First-principles data

TASK predicts that interstitial hydrogen near the interface between HfSiO4 and Si(001) (0.6 Å into the Si from interface 1, the upper (001) face of Si against HfSiO4, bonded to 1 O at charge +1, bonded to 2 Hf at charge -1) (remark: one site in one model; its depth differs with its charge; the same calculation in HSE06 missed its lab check) has an effective correlation energy U (charge 0) of -1.48 eV. RPBE//r2SCAN+rVV10 predicts that the removal of one surface atom as CCl2(g) on diamond(100)-(2×1), with one H on each dimer atom, after replacing 11.9 H per nm² by Cl (1.01 nm² cell) (remark: not checked against measurements; an upper bound) has a removal energy (at the easiest site found, with any ligands taken from the surface) of 3.45 eV.